Computed values

We ran hybrid DFT (HSE06) on an AgAuK₂O₄(010) slab (No. 38) (4.3 Å thick film) and found that its conduction band minimum below the vacuum level is 2.09 eV.
When neutral Va(Co) in Co₂YP₂ (No. 164) (30-atom supercell, referenced to the pure elements) is calculated with hybrid DFT (HSE06) (remark: doubtful: it includes the strain energy of another functional's geometry), the E_f is 1.15 eV.
When the (001) surface of MoRu6Al5 (Immm) (6.3 Å film) is calculated with vdW-DF3-opt2, the N(E) within ~0.2 eV of E_F is 0.784 states/eV per atom.
When an AlGa₂P₂Sb(010) slab (No. 8) (6.0 Å thick film) is calculated with hybrid DFT (HSE06), the mean NN distance is 2.393 Å, the vertical distance between the film's topmost and bottommost nuclei is 4.794 Å and the smallest interatomic separation is 2.320 Å.
We ran r²SCAN+SOC on Zn substituting for Ga in Sc2Ag3Ga2 (C2/m) (1 in 8) and found that its N(E) within ~0.4 eV of E_F is 0.524 states/eV per atom.
When Ge(P) (next to 4 In) in GaInPAs (No. 115) (1 of 8 replaced) is calculated with DFT-PBEsol, the substitution energy is 1.20 eV.
When the (110) surface of MgPtNiAl (F-43m) (17.0 Å film) is calculated with hybrid DFT (HSE06), the N(E) within ~0.2 eV of E_F is 0.390 states/eV per atom.
We ran PET-MAD-S 1.6+D3(BJ) (machine-learned potential) on ZnBeTeSe (No. 26) and found that its formation energy per atom is -0.65 eV atom⁻¹.
We ran vdW-DF3-opt1 on the (010) surface of InGeTe3 (P21/m) (8.5 Å film) and found that its N(E) within ~0.2 eV of E_F is 0.462 states/eV per atom.
When an AgCeSi₂(001) slab (No. 63) (4.1 Å thick film) is calculated with BEEF-vdW, the total magnetic moment per atom is 0.01 μB/atom.
We ran hybrid DFT (HSE06) on Rh₃Ti (No. 221) and found that its N(E) within ~0.4 eV of E_F is 0.597 states/eV per atom.
We ran PBE0@PBE on neutral Va(W) (next to 3 S and 3 Se) in a sheet of SnW₂S₄Se₂ (27 atoms per supercell) and found that its calculated max. energy gap near E_F is 1.553 eV and its calculated ε(lowest unoccupied) − ε(highest occupied) is 1.553 eV.
We ran DFT (r2SCAN) on BaMoSbO6 (P312) and found that its N(E) within ~0.2 eV of E_F is 0.291 states/eV per atom.
We ran DFT (r2SCAN) on Ag2HgSnS2Te2 (C2) and found that its cell length a is 13.76 Å, its lattice parameter b is 6.087 Å and its lattice parameter c is 6.089 Å.
We ran r²SCAN+D4 on the (001) surface of Ca2MgO3 (Immm) (19.5 Å film) and found that its surface energy γ is 1.70 J m⁻².
We ran optB88-vdW on O(F) in InCsF₃ (No. 148) (1 of 18 replaced) and found that its calculated max. energy gap near E_F is 1.056 eV and its calculated ε(lowest unoccupied) − ε(highest occupied) is 0.000 eV.